Simulation summary

Calculations on a sheet of HfZrTiSnS8 with GLLB-SC yield a direction-averaged hole mass mh (harmonic mean) of 0.404 m0.
With DFT-LDA, we obtain for Bi2InS2SbTe4 (space group No. 6) (remark: doubtful: the gap is so narrow that the bands may be inverted) a direction-averaged hole mass mh (harmonic mean) of 0.187 m0.
Calculations on a sheet of GeAs with WC yield a direction-averaged hole mass mh (harmonic mean) of 0.757 m0.
With DFT-LDA, we obtain for a free-standing 2D crystal of BrGe2N (space group No. 31) (1 layer) (remark: doubtful) a direction-averaged hole mass mh (harmonic mean) of 0.614 m0.
Calculations on Li5PCl2 (space group P2/m) with DFT (PBE) (remark: doubtful) yield a direction-averaged hole mass mh (harmonic mean) of 1.008 m0.